First-principles data

Calculations on a W$_{5}$Si$_{3}$(110)/Bi$_{2}$Al$_{4}$O$_{9}$(100) stack, lattice match 2 with r2SCAN+rVV10 with HSE06 band edges (remark: this method failed a lab check: a barrier's change between two metals on one substrate) yield an n-type Schottky barrier height of 0.711 eV and a p-type Schottky barrier height of 3.15 eV.